Calculated properties

Formula, Symmetry, Functional, Result
Hf-Rh-Ga compound HfRh5Ga4, "P4/mmm, No. 123", r2SCAN, density of states at the Fermi energy including spin-orbit interaction 0.28 per eV per atom
YRh4Ge2, Pnma, r2SCAN, resistivity–mean free path product along the worst axis 57.3 ×10⁻¹⁶ Ω m²
Li2UO4 (lithium uranate), "Pnma, No. 62", r2SCAN, K/μ 1.85; speed of sound (longitudinal) 4.64 km s⁻¹; transverse acoustic velocity 2.60 km s⁻¹; average elastic wave velocity vm 2.89 km s⁻¹; TD 380 K; κ_min 1.1 W m⁻¹ K⁻¹
C5H16N2O11S2U, "P-1, No. 2", r2SCAN+rVV10, mean Bader basin volume V_Bader of N 9.3 Å^3; mean Bader basin volume V_Bader of H 4.4 Å^3; mean Bader basin volume V_Bader of U 14.4 Å^3; mean Bader basin volume V_Bader of C 8.0 Å^3; mean Bader basin volume V_Bader of O 15.6 Å^3; mean Bader basin volume V_Bader of S 3.4 Å^3